Simulation summary

AlN, Mn atom occupying an Al lattice site, charge -1, spin 5/2, about C3v symmetry, nucleus: Al with 4 N at 1.85 to 1.90 Å, 3.09 Å from the atom with the most spin, mean of 3 alike
functional: PBEsol on HSE06 geometries
quadrupole coupling eQVzz/h of ²⁷Al: -2.51 MHz
net spin on the atom (in its Voronoi cell): 0.010 electrons

α-Al2O3 in R-3c, no. 167, O-site vacancy adjacent to a La atom occupying an Al lattice site, charge -1, spin 1/2, about C1 symmetry, nucleus: Al with 5 O at 1.85 to 2.08 Å, 2.85 Å from the atom with the most spin
functional: r2SCAN on HSE06 geometries
quadrupole coupling eQVzz/h of ²⁷Al: -12.1 MHz
net spin on the atom (in its Voronoi cell): 0.091 electrons